First-principles data

reaction Ir(EtCp)(cod)* → Ir(cod)* + (EtCp)* on Si-terminated IrSi(011) (axes b < a < c), cod: 1,5-cyclooctadiene by r2SCAN+rVV10//rev-vdW-DF2 (remark: the same calculation in rev-vdW-DF2 missed its lab check; the barrier may be far too high, as the path may not begin at the reactant's lowest pose; DFT didn't follow the whole path) -> reaction barrier measured from the adsorbed reactant 1.11 eV, transition-state energy referenced to the vapour-phase reactant -0.54 eV
gas-phase reaction Al(N(CH3)2)2(MeCp) → AlH(N(CH3)2)(MeCp) + CH3NCH2 by optB88-vdW//PBE0-D3(BJ) (remark: not checked against measurements) -> molar reaction enthalpy at 298 K 134.0 kJ/mol